| crystal | space group | system | theory | result |
|---|---|---|---|---|
| ordered Al0.5Ga0.5SbO4 | P2 | +0.5% biaxial strain in the (001) plane | PET-OMat-S (machine-learned potential) | volume 10.8 Å³/atom |
| YSc2GaO | P4/mmm | - | WC | calculated band gap 0.00 eV |
| TiNbAl4 | Amm2 | - | DFT (PBEsol) | longitudinal speed of sound in a polycrystal 7.432 km/s; transverse speed of sound in a polycrystal 4.456 km/s; elastic Debye temperature 586.1 K |
| intermetallic NiCu3 | C2/m | - | r2SCAN meta-GGA | density of states within about 0.4 eV of the Fermi level 0.531 states/eV per atom; largest spin moment on one atom 0.429 μB |